Crystal; Symmetry; Case; Method; Result
tetragonal AlIn2N3; #119; +0.75% equibiaxial strain in (001); DFT-r2SCAN; "energy relative to the unstrained cell 0.780 meV/atom; mean in-plane stress, positive in tension 1.320 GPa"
monoclinic Ge2S3Se; #6; -1% equibiaxial strain in (100); rVV10; "energy relative to the unstrained cell 2.085 meV/atom; mean in-plane stress, positive in tension -1.609 GPa"
Mo3SSe4Te; Cm; -2.4% biaxial strain in the (100) plane; r²SCAN+D3(BJ); "energy relative to the unstrained cell 9.564 meV/atom; mean in-plane stress, positive in tension -3.248 GPa"
cubic AlCoMn2; #216; [110]–[001] shear strain: +1.5%; r²SCAN+rVV10; "energy relative to the unstrained cell 1.099 meV/atom; shear stress 1.848 GPa"